DFT results

formula & space group & system & theory & remark & result \\
\hline
HfZrO4 & Pc & Fe migration by the interstitial mechanism, an ordered alloy, path: the lowest for long-range travel along one line, charge 0 & DFT-r2SCAN & a rival form or path lies close; the supercell may bias an open shell's anisotropy; not checked against measurements & lowest eigenvalue of the saddle-point elastic dipole tensor relative to the orientation-averaged ground state (positive for lattice expansion) -5.4 eV; middle principal value of the elastic dipole difference between the transition state and the orientational average of the ground state, positive for expansion -0.2 eV; max. principal value of the migration dipole tensor, transition state minus orientational average of the ground state (> 0 for expansion) 13.6 eV \\
gas-phase dissociation GeMe2(OMe)⁺ → GeMe2⁺ + OCH3 & - & - & ωB97M-V//ωB97X-D3(BJ) & not checked against measurements & D(0 K) 4.11 eV \\
fluorine substituting for oxygen in amorphous gallium zinc oxide with Ga:Zn = 5:1 & - & O site with O–Ga bonds of 1.87, 1.93 and 1.95 Å before defect formation, ε_F at the CBM, μ = ½E(F2) and ½E(O2) & HSE06 (relaxed in HSE06) & a learned potential made the glass; not checked against measurements; one site in one model & charged-state formation energy (q = -1) 0.09 eV \\
reaction Ni(Cp)* → Ni* + (Cp)* on Al/Ni-terminated NiAl(110) precovered with 12.8 Al per nm² & - & supercell area of 0.94 nm² & optB88-vdW//rev-vdW-DF2 & the same calculation in rev-vdW-DF2 missed its lab check on clean surfaces' barriers; the barrier may be too high, as the path starts above the reactants' lowest state; the saddle is mainly another motion than the bond's breaking; it binds differently on the clean surface & change in apparent activation energy relative to the clean surface, both measured from the gas phase -1.49 eV \\